r2SCAN molecular dynamics run on pristine Cu(111), one impact of a neutral 50 eV Ar atom, incident angle 30° (0° = normal), undeflected path 0.44 Å from one Cu and 1.77 Å from a second, both in the top layer, sample at 0 K, depths referenced to the topmost host atom, negative outward (remark: one trajectory, not a mean) finished: distance of the incident particle from the nearest target atom 0.8 fs into the simulation = 4.02 angstrom, distance of the incident particle from the nearest target atom 5 fs into the simulation = 3.55 angstrom, distance of the incident particle from the nearest target atom 9.2 fs into the simulation = 3.00 angstrom, distance of the incident particle from the nearest target atom 13.4 fs into the simulation = 2.36 angstrom, distance of the incident particle from the nearest target atom 17.7 fs into the simulation = 1.74 angstrom, distance of the incident particle from the nearest target atom 22.5 fs into the simulation = 1.26 angstrom
harmonic transition-state theory on RPBE//rev-vdW-DF2 run on reaction Ni(tmeda)(CH3)Cl* → Ni(tmeda)Cl* + CH3* on Al-terminated NiAl(100), tmeda: tetramethylethylenediamine (remark: a bond is so stretched that an adsorbate may be little more than its pieces; the saddle has no imaginary mode on a rigid slab) finished: log₁₀ of the forward rate constant k_f (s⁻¹) at 200 °C = 9.3, log₁₀ of the forward rate constant k_f (s⁻¹) at 300 °C = 9.8, log₁₀ of the forward rate constant k_f (s⁻¹) at 400 °C = 10.2
rev-vdW-DF2//r2SCAN+rVV10 run on clean (001) face of ZrO2 in the monoclinic phase, etch step *ZrCl3 + *O + HCl(g) → *ZrCl3-Cl + *O-H (HCl splitting its H-Cl bond; once the site has reacted with 3 HCl), computational cell spanning 1.07 nm² in the surface plane (remark: not checked against measurements; the surface is metastable, as it has a lower form) finished: adsorption energy ΔE_ads of the unreacted species (more negative = more strongly bound) = -0.35 eV
rev-vdW-DF2 run on otherwise H-covered Si(111), band of the antisymmetric Si-H stretch of SiH3 bonded to Si (4 modes per cell) at the reacting site after the step Si2H6(g) → SiH3* + SiH3* (at two neighbouring top atoms (bare Si and bare Si)), 1.2 nm² cell (remark: not checked against measurements; the product may have lower forms) finished: I_IR per cell (E ⊥ surface) = 1.3 km/mol
optB86b-vdW on r2SCAN geometries run on cubic ZrC [Fm-3m], cadmium diffusion by exchange with a vacancy, replacing zirconium, with a zirconium-site vacancy as its partner (remark: not checked against measurements; an upper bound; a lower path may be missing; activation energies built on it missed their lab check) finished: E_m (3D) = 5.15 eV, highest transition-state energy among the impurity hops, referenced to the ground-state impurity–vacancy complex = 3.56 eV
HSE06 run on quartz (SiO2) [P3221], hafnium replacing silicon next to sulfur replacing oxygen, charge -1, spin 1/2, about C1 symmetry, nucleus: Si with 3 O at 1.64 to 1.66 Å and 1 S at 2.06 Å, 3.03 Å from the atom with the most spin (remark: this charge is never the stable one) finished: N↑ − N↓ in the atom's Voronoi cell = 0.198 electrons, site-projected net spin of s character (PAW sphere) = 0.004 electrons, atomic p spin population ρ_p (PAW sphere) = 0.031 electrons, d-projected spin magnetization within the atom's PAW sphere = 0.023 electrons
r2SCAN on r2SCAN+rVV10 geometries run on clean (110) surface of GaAs, F atom (bonded to B; F-B 1.38 Å; one of 2 alike) of intact adsorbed BF3, adsorption density 0.74 nm⁻² finished: ground-state Bader charge of F = -0.87 e, Bader atomic charge q(F) in the core-hole final state, hole charge counted = -0.06 e, extra electrons in the adsorbate's Bader volumes with the core hole relative to the ground state (overestimate of charge transfer) = 0.33
rev-vdW-DF2 run on SiH2F* ⟶ SiHF* + H* on the Si-terminated ZrSi2(021) surface (c < a < b) (remark: not checked against measurements) finished: reaction energy for separately adsorbed reactants and products = -0.26 eV
r2SCAN+rVV10 run on polar o-phase (Pca21) ZrO2 (001) film with 6 layers of metal ions and vacuum on both sides, c as the polar axis, per 1×2 cell of area 53 Å²: 2 Y replacing Zr in the innermost layers, 1 O missing, negative surface decorated with 2 H⁺ and positive surface with as many OH⁻ (remark: not checked against measurements; the doped film is only metastable; includes a rearrangement of a face) finished: energy of solution of cubic bixbyite Y2O3 with formation of monoclinic ZrO2 = -0.048 eV per Y
r²SCAN run on amorphous Ga-Zn oxide (Ga:Zn = 2:1), O atom (bonded to 2 Ga and 1 Zn; 3.19 Å from the defect) at an O vacancy (charge 0; the missing O was bonded to 3 Ga; nearest metals Ga at 1.4 Å, Ga at 1.5 Å, Ga at 2.8 Å, Ga at 3.4 Å and Ga at 3.6 Å) (remark: not checked against measurements; a learned potential made the glass; includes a lasting rearrangement of the glass; with the core hole its sign may differ) finished: initial-state ΔBE(O 1s) vs. the O mean in the defect-free film = -0.24 eV, O 1s binding energy shift in the initial-state approximation, relative to the same atom without the defect = -0.35 eV
r2SCAN on HSE06 geometries run on diamond-cubic Ge [Fd-3m], antimony at a substitutional site next to a lattice vacancy, at the measured lattice, charge 0, spin 1/2, about Cs symmetry, nucleus: Ge with 3 Ge at 2.47 to 2.57 Å, 3.64 Å from the atom with the most spin, mean of 2 alike (remark: the isotropic part lacks core polarization) finished: isotropic ⁷³Ge hyperfine constant = -12.8 MHz, anisotropic ⁷³Ge hyperfine coupling constant b (A∥ = a + 2b) = -0.41 MHz
LAK on r2SCAN geometries run on Ga2O3 in the amorphous phase, O atom (bonded to 3 Ga; 2.82 Å from the defect) at an O vacancy (charge +2; the missing O was bonded to 4 Ga; nearest metals Ga at 2.1 Å, Ga at 2.2 Å, Ga at 2.3 Å, Ga at 2.5 Å and Ga at 3.4 Å) (remark: such values missed their lab check; a learned potential made the glass) finished: oxygen-17 quadrupolar coupling C_Q = 5.22 MHz
HSE06 run on tetragonal BaTiO3, cadmium replacing titanium (remark: the perfect host is probably unstable at 0 K; a further charge may be stable) finished: upper limit of the stable charge-state range = 0.00 e, lowest thermodynamically stable charge state = -2 e
HSE06 run on O_i near the a-HfO2/a-SiO2 interface, 1.3 Å inward from interface 1 in amorphous HfO2, bonded to 3 Hf at q = +1 and to 1 Hf + 1 Si at q = -2 (remark: one site in one model; the glass itself may hold the carrier; the defect moves or rebonds away from this site; this method missed its lab check) finished: vertical charge transition level above the VBM of amorphous HfO2 (charge +1 → 0) = 1.99 eV, lattice relaxation energy following the vertical +1 → 0 transition = 1.66 eV, mass-weighted distortion ΔQ (+1/0) = 6.4 amu^½ Å
optB88-vdW//rev-vdW-DF2 run on CH2CHCHC* → CHCHCHC* + H*, Al/Cu-terminated η2-CuAl(001), axes b < c < a (remark: not checked against measurements) finished: reaction energy for separately adsorbed reactants and products = 0.33 eV
PBEsol + harmonic transition-state theory on rescaled r2SCAN geometries and vibrations run on PtAl2 [Fm-3m], B migration by the interstitial mechanism, at rest B takes a site of Pt and pushes that atom out, under 1 bar each of B2H6 and H2, as if the solution stayed dilute and no compound formed (remark: not checked against measurements; the lowest interstitial has a host atom off its site, which may take a high barrier to reach; in the undisturbed crystal it would dissolve less, bind to vacancies much more strongly and perhaps move faster; reaching this path from the most stable site may cost more) finished: log₁₀ of the permeability Φ (atoms m⁻¹ s⁻¹) at 100 °C = -8.1, log₁₀ of the permeability Φ (atoms m⁻¹ s⁻¹) at 400 °C = 8.1
LDA run on wurtzite GaN with Li on 16.7% of the cation sites and Ta on 16.7% of the cation sites, stress-free, one quasi-random Ga32Li8Ta8N48 cell, lowest unconstrained path found for polarization reversal in 48 formula units (remark: not checked against measurements) finished: ferroelectric switching barrier = 68.2 meV per formula unit
DD-PBE0 on r2SCAN geometries run on an extra Ru atom in amorphous Sc2O3, charge +2, mean over cells (remark: not checked against measurements; a learned potential made the glass; an electronic state is unsure; a lower path may be missing; the glass settles at the lowest site, which raises the barrier) finished: ΔE‡ for 10 Å migration from the lowest-energy site = 3.12 eV
LAK on r2SCAN geometries run on a-InGaO (In:Ga = 1:2), Ga atom (bonded to 4 O; 2.89 Å from the defect) at an O vacancy holding one H (charge -1; as H on metal; the missing O was bonded to 2 In and 1 Ga; nearest metals In at 1.6 Å, Ga at 1.8 Å, In at 2.5 Å, Ga at 3.1 Å and Ga at 3.3 Å) (remark: such values missed their lab check; a learned potential made the glass; metals trap two of the electrons, and in HSE06 such forms are almost never as stable as charge +1) finished: gallium-71 quadrupolar coupling C_Q = -15.2 MHz
r²SCAN run on amorphous multicomponent oxide with In, Ga and Zn cations in a mole ratio of 5:1:3, In atom (bonded to 5 O and 1 H; to 6 O without the defect; 1.84 Å from the defect) at an O vacancy holding one H (charge -1; as H on metal; the missing O was bonded to 4 In; nearest metals In at 1.7 Å, In at 1.8 Å, In at 2.2 Å, In at 2.4 Å and Zn at 3.2 Å) (remark: not checked against measurements; a learned potential made the glass; it may ionize in a larger cell; metals trap two of the electrons, and in HSE06 such forms are almost never as stable as charge +1; without the cell's charged background, about 0.2 eV higher per unit of positive charge; with the core hole its sign may differ) finished: initial-state ΔBE(In 1s) vs. the In mean in the defect-free film = -0.04 eV, In 1s binding energy shift in the initial-state approximation, relative to the same atom without the defect = -0.28 eV
r2SCAN+rVV10 run on short-circuited TiN(111)/ZnO(0001)/TiN(111) capacitor with a wurtzite film and Ti-terminated electrodes, monodomain film 8 cation layers thick, rock-salt-type TiN strained into registry with it (remark: not checked against measurements; an interface reacted; carriers spilled into the film in r2SCAN+rVV10, so barriers and fields reflect a pinned band edge, not the interface) finished: film-center-to-bulk ratio of out-of-plane polarization = 101 %
r²SCAN run on 4H-SiC [P63mc], B on C's site next to B on Si's site, 4H polytype, charge 0, Cs symmetry, local vibrational mode: the highest of 2, mostly of atoms other than the defect's B and B, in a phonon gap (remark: its lab check passed, but had no case like this) finished: vibrational isotope shift Δν in the harmonic approximation with both B atoms of the complex changed from ¹¹B to ¹⁰B = 1.3 cm⁻¹
HSE06 run on charge-compensated La/Y co-doped polar orthorhombic HfO2 (Pca2_1) with La on 3.12% and Y on 3.12% of cation sites and vacancies on 1.56% of O sites, fully relaxed Hf30LaYO63 supercell, one special quasi-random structure (remark: not checked against measurements) finished: direction-averaged optical permittivity = 4.38
r2SCAN+rVV10 run on wurtzite Al0.67Sc0.33N(0001) film sandwiched between two Al(111) electrodes under short-circuit boundary conditions, 8 cation planes thick, ordered alloy with zigzag chains of the rarer cation, fcc Al strained to fit the film, abrupt single-domain model, polarized from bottom to top, with one N vacancy in the layer of cation plane 2 from the bottom, one per 55 Å², neutral cell, planes counted from the interface that the polarization points away from (remark: not checked against measurements; an electrode reconstructed) finished: ΔE_band relative to E_F at cation plane no. 7 (defective − defect-free) = -0.05 eV, ΔE_band relative to E_F at cation plane no. 8 (defective − defect-free) = 0.00 eV